- Ti2CoNi3ZnGa [No. 160]: DFT-r2SCAN cell volume per atom 12.4 Å³ per atom
- Zr2TiO6 [No. 14]: DFT-r2SCAN cell volume per atom 11.2 Å³ per atom
- Ba2OsC2 [No. 58]: DFT-r2SCAN cell volume per atom 23.9 Å³ per atom
- MgScCl4 [No. 164]: r2SCAN+rVV10 cell volume per atom 22.0 Å³ per atom
- Al2Ti3O5 [No. 11]: r2SCAN+U cell volume per atom 10.3 Å³ per atom
- Pa2CrSi2 [No. 63]: DFT-r2SCAN cell volume per atom 19.9 Å³ per atom
- TiCu3Si3 [No. 63]: DFT-r2SCAN cell volume per atom 12.8 Å³ per atom
- Sc2IrO5 [No. 1]: DFT-r2SCAN cell volume per atom 11.4 Å³ per atom
- LaBiZnO4 [P-421m]: r2SCAN+rVV10 cell volume per atom 15.2 Å³ per atom
- HfTiSbSe6 [C2/m]: r2SCAN+rVV10 cell volume per atom 25.5 Å³ per atom
- Ba2Sr2BeO5 [P-1]: DFT-r2SCAN cell volume per atom 16.3 Å³ per atom
- hafnium carbonate (Hf(CO3)2) [No. 122]: r2SCAN+rVV10 cell volume per atom 13.0 Å³ per atom
- ZrMoO5 [No. 20]: r2SCAN+rVV10 cell volume per atom 13.5 Å³ per atom
- LaPdGe [Pnma]: DFT-r2SCAN cell volume per atom 22.1 Å³ per atom
- Rb6As2TeSe3S4 [P21/m]: DFT-HSE06 cell volume per atom 35.6 Å³ per atom
- Ni2CoSe6 [No. 61]: DFT-r2SCAN cell volume per atom 17.8 Å³ per atom
- SrCu3SbO5 [No. 4]: DFT-r2SCAN cell volume per atom 13.9 Å³ per atom
- Cu4FeAl3O8 [No. 10]: r2SCAN+U cell volume per atom 10.3 Å³ per atom
- CoGa2VTe6 [No. 10]: r2SCAN+rVV10 cell volume per atom 26.4 Å³ per atom
- Al5BiP4 [No. 6]: r2SCAN+rVV10 cell volume per atom 21.5 Å³ per atom
- Cr2Ge [No. 139]: DFT-r2SCAN cell volume per atom 14.4 Å³ per atom
- Ga4SnSb2Te [No. 121]: r2SCAN+rVV10 cell volume per atom 28.9 Å³ per atom
- Ti4In3B2 [No. 123]: DFT-r2SCAN cell volume per atom 15.7 Å³ per atom
- BaYScZrO6 [No. 146]: DFT-r2SCAN cell volume per atom 13.9 Å³ per atom